Calculated properties

FeCo3Pd2 (space group P-3m1), (10-10) surface, 9.0 Å film; r²SCAN+rVV10; work function Φ: 4.7 eV
CoPd4Ni4 (space group I4/mmm); DFT (r2SCAN); electronic DOS in a window of about ±0.4 eV centered on the Fermi energy: 0.875 states/eV per atom; spin polarization near the Fermi level: -68.20 %; maximum spin magnetic moment on a single atom: 2.238 μ_B
(100) Zr3Cr2N5 surface (space group C2/m, no. 12), 17.5 Å slab; DFT (PBEsol); theoretical energy band gap: 0.0 eV
CuInSn (space group P42/mmc, no. 131); DFT (r2SCAN); electronic DOS in a window of about ±0.2 eV centered on the Fermi energy: 0.328 states/eV per atom
(100) CaZrP surface (space group P4/nmm, no. 129), 14.4 Å slab; DFT (r2SCAN); average nearest-neighbor distance: 2.843 angstrom; vertical distance between the film's topmost and bottommost nuclei: 12.63 angstrom; minimum atomic pair distance r_min: 2.658 angstrom
IrAl3 (space group P63/mmc, no. 194), lithium substituting for iridium, doped with 25% lithium; DFT (LDA); electronic DOS in a window of about ±0.4 eV centered on the Fermi energy: 0.300 states/eV per atom
TeI4 (tellurium tetraiodide) (space group P-1, no. 2); HSE06+D3(BJ); theoretical largest energy gap near the Fermi level: 1.785 eV; theoretical energy gap between occupied and unoccupied states: 1.785 eV
(10-10) Fe2PtNi surface (space group R-3m, no. 166), 6.0 Å slab; DFT (PBEsol); net magnetization: 1.7 μB/atom
(001) CaMg2Cu2 surface (space group C2/m, no. 12), 10.0 Å slab; r²SCAN+D3(BJ); surface energy σ: 1.1 J/m2
Ga2Al3AsSb4 (space group P1, no. 1); DFT (r2SCAN); a: 4.290 angstrom; unit-cell edge length b: 6.055 angstrom; c-axis length: 11.35 angstrom
Rb2Cu2HfTe4 (space group C2/m, no. 12); DFT (r2SCAN); volume per atom: 30 Å³/atom
ilmenite zinc metastannate, phosphorus substituting for zinc, doped with 25% phosphorus; DFT (r2SCAN) (remark: doubtful: the result may have an error that comes from the set-up or the analysis); average distance from the dopant site to its 6 nearest neighbors: 2.585 angstrom
Si2CN4 (space group Pc, no. 7); r²SCANh; theoretical largest energy gap near the Fermi level: 5.720 eV; theoretical energy gap between occupied and unoccupied states: 5.720 eV
Mo5S3Se7 (space group Cm, no. 8), 2D form, 1 monolayer; DFT (LDA) (remark: doubtful); conduction band minimum below the vacuum level: 4.1 eV
Ca3Zn8In3 (space group C2/m, no. 12), neutral indium vacancy (8-fold site), 28 atoms/cell; DFT (PBEsol); electronic DOS in a window of about ±0.4 eV centered on the Fermi energy: 0.446 states/eV per atom
Mg2Zn3O5 (space group C2, no. 5); hybrid DFT (HSE06); B0: 137 GPa